Calculated properties

## Cs2 H4 Mg1 (I4/mmm), under uniaxial strain of +1.6% in the [100] direction
r2SCAN meta-GGA results
calculated lowest direct bandgap: 3.734 eV

## Al2 S1 Se3 Tl2 (P3m1), (0001) in-plane biaxial strain of -1%
evGW0@r2SCAN results
calculated lowest direct bandgap: 1.853 eV

## Cu1 N2 P1 (I-42d), under uniaxial strain of -1.2% in the [001] direction
rMGGAC results
calculated lowest direct bandgap: 2.087 eV

## Ga5As4Sb (Imm2)
HSE06 hybrid DFT results
calculated lowest direct bandgap: 0.909 eV